Calculated properties

compound & symmetry & system & method & remark & result \\
\hline
surface reaction cyclo[CH(SiI)CHCHCHCH]* → (Cp)* + SiI* on ZrSi₂(021) (Si-terminated, lattice axes ordered c < a < b) & - & - & rev-vdW-DF2 & this method missed its lab check & Ea from the adsorbed reactant 0.27 eV \\
amorphous GaZnO_x (Ga/Zn = 1/5) & - & O atom (bonded to 4 Zn at 1.93 to 2.12 Å), defect-free, melt-quenched sample 5 & HSE06 on r2SCAN geometries & such values missed their lab check; a learned potential made the glass & NQCC C_Q for ¹⁷O 2.13 MHz \\
amorphous indium gallium zinc oxide with an atomic ratio of In:Ga:Zn = 1:3:6 & - & Ga atom (bonded to 4 O; 3.68 Å from the defect) at an O vacancy (charge 0; the missing O was bonded to 2 Ga and 1 Zn; nearest metals Ga at 1.0 Å, Ga at 2.0 Å, Zn at 2.4 Å, Zn at 3.1 Å and Zn at 3.6 Å) & DFT-r2SCAN & not checked against measurements; a learned potential made the glass; with the core hole its sign may differ & ΔEB(Ga 1s, initial state) with respect to the pristine-film Ga average -0.05 eV; Ga 1s BE shift (initial state only, same atom, defective minus pristine) -0.06 eV \\
CoSi₂ & Fm3̄m & iron interstitial (Feᵢ) & RPBE on r2SCAN geometries & not checked against measurements & Fe defect formation energy (reference: elemental bulk Fe) -0.59 eV \\
Ga vacancy near the pseudomorphic Al₀.₅Ga₀.₅N/GaN(0001) interface & - & 1.0 Å into the Al₀.₅Ga₀.₅N from interface 2, the N-face (0001̄) of GaN against Al₀.₅Ga₀.₅N, site bonded to 4 N & DFT-HSE06 & one site in one model; this method missed its lab check & vertical CTL from q = 0 to q = -1 with respect to the GaN VBM 1.93 eV; E(q = -1, geometry of q = 0) − E(q = -1, relaxed geometry) 0.65 eV; vertical CTL from q = -1 to q = 0 with respect to the GaN VBM 0.71 eV; E(q = 0, geometry of q = -1) − E(q = 0, relaxed geometry) 0.57 eV; mass-weighted structural difference between the equilibrium geometries in charge states 0 and -1 1.8 amu^½ Å \\
unsupported (111) nanosheet comprising 5 cationic layers of m-HfO₂ (P21/c) & - & 2 N substituted for 3 O, 1× per 49 Å² surface cell on each side & r2SCAN+rVV10 & not checked against measurements & shift in bulk-based ionization potential from the bare-slab value (averaged over both surfaces) -0.65 eV \\
surface reaction H₂(ads) + F(ads) → HF(ads) + H(ads) on Ru(0001) bearing 11.8 preadsorbed F per nm² & - & slab area 1.02 × 10⁻¹⁴ cm² per cell & RPBE//rev-vdW-DF2 & - & ETS − EIS, with the reactants adsorbed separately as the initial state 1.07 eV \\
C₂H₄ adsorbed on the (100) facet of NiAl with Al as the terminating layer & - & - & rev-vdW-DF2 & - & closest C(ads)–Al(surf) contact 2.02 Å; C–H bond length in the adsorbate 1.10 Å; carbon–carbon bond length in the adsorbate 1.55 Å \\
amorphous GaZnO_x (Ga/Zn = 5/1) & - & H atom (neighbours Ga at 1.54 Å (which has 3 O); nearest O at 2.61 and 2.86 Å) at an O vacancy holding one H (charge -1; as H on metal; the missing O was bonded to 3 Ga; nearest metals Ga at 1.8 Å, Ga at 1.8 Å, Ga at 1.9 Å, Zn at 3.6 Å and Ga at 3.6 Å) & DFT-r2SCAN & such values missed their lab check, which had only other elements; a learned potential made the glass; metals trap two of the electrons & NQCC C_Q for ²H 0.079 MHz; EFG asymmetry parameter η 0.08 \\
substitutional platinum on an ruthenium site in a-Ru₅₀Ti₅₀ & - & sample mean, one value per site & DFT-r2SCAN & this method missed its lab check; a learned potential made the glass; sites were chosen for an easy hop of the host's atom & excess activation energy of vacancy-mediated hopping over Ru's own (hop barrier difference less vacancy binding) -0.32 eV \\
uncovered (111) face of platinum & - & surface Pt atom (bonded to 9 Pt, and to Hf of the adsorbate; 0.1 Å above the adsorbate-free surface's top heavy atom; one of 2 alike) beside the adsorbed product of the step Hf(NMe2)4 → Hf(NMe2)3* + NMe2*, θ = 0.94 nm⁻² & r2SCAN ΔSCF on r2SCAN+rVV10 geometries & its lab check passed, but had no case like this; the program warned about the relaxation's electronic state; the product may have lower forms & BE(Pt 4f7/2) relative to the Fermi edge with single-line experimental calibration 70.99 eV; Pt 4f7/2 CLS relative to the substrate component -0.07 eV; initial-state contribution to the Pt 4f7/2 core-level shift relative to the substrate peak -0.32 eV; Pt 4f7/2 XPS shift due to final-state effects, measured from the substrate's own peak 0.25 eV \\
Sc(011̄2) surface & P6₃/mmc & surface relaxed with 1×1 periodicity, 15.4 Å slab terminated at a 1.29 Å interplanar gap, Sc lying 1.90 Å inward of the highest surface atom & DFT-r2SCAN & a lower, probably false magnetic state was set aside & outward displacement from the ideal bulk position -0.16 Å; in-plane displacement from the bulk position 0.01 Å; minimum Sc-Sc distance 3.149 Å \\